Computed values

Formula & Symmetry & System & Functional & Result \\
\hline
NiCo3Ge3Si & R3 & - & HSE12s & DOS near EF (about ±0.2 eV) 0.263 states/eV per atom \\
Cu₄InMg₃ & I4/mmm & - & DFT-r2SCAN & ρ 5.965 g/cm^3; average nearest-neighbour interatomic distance 2.702 Å; cell parameter a 4.438 Å; c 12.49 Å; mean bond length between the In site and its 8 nearest neighbours 2.730 Å \\
Rb2TiWN4 & I-4 & on the lattice of K2TiWN4 & PBEsol0+SOC & theoretical bandgap 3.6 eV \\
W2MoRh & R-3m & - & DFT-HSE06 & DOS near EF (about ±0.2 eV) 0.858 states/eV per atom; average Fermi velocity 4.746 10⁵ m/s \\